| Compound | System | Method | Remark | Result |
|---|---|---|---|---|
| clean β-Ga<sub>2</sub>O<sub>3</sub>(010) | ligand transfer O* + PCl3 → O-PCl2* + Cl*, which hands Cl to a top Ga atom (originally bonded to 3 O), 1.37 nm^2 surface supercell | r²SCAN+rVV10 | the surface is metastable, as it has a lower form | ZPVE correction to the adsorption energy before reaction 0.04 eV; reaction ZPE change, ΔZPE_rxn (product minus separated reactants) 0.04 eV |
| Ni(CH2CHCH2)Cp + AlH<sub>3</sub> → NiHCp + AlH<sub>2</sub>(CH<sub>2</sub>CHCH<sub>2</sub>) (ligand exchange, gas phase) | - | ωB97M-V//ωB97X-D3(BJ) | - | tunneling factor κ from the Eckart model at 100 °C for the triplet pathway's highest transition state 1; tunneling factor κ from the Eckart model at 200 °C for the triplet pathway's highest transition state 1; tunneling factor κ from the Eckart model at 300 °C for the triplet pathway's highest transition state 1; tunneling factor κ from the Eckart model at 400 °C for the triplet pathway's highest transition state 1 |
| CH<sub>3</sub>N(C)CH<sub>2</sub>CN(CH)CH<sub>3</sub>/Co(0001) adsorption system | - | rev-vdW-DF2 | - | total net Bader charge summed over the adsorbate atoms -1.01 e; ΔΦ upon adsorption (1 adsorbate per 0.85 nm²) -1.78 eV; highest harmonic wavenumber of the adsorbate 3025 1/cm |
| elementary step CHNH<sub>2</sub>* → CHNH* + H* on Si-terminated MoSi<sub>2</sub>(10-11) (hexagonal phase) | - | RPBE//rev-vdW-DF2 | not checked against measurements | reaction energy with each species adsorbed separately -0.42 eV |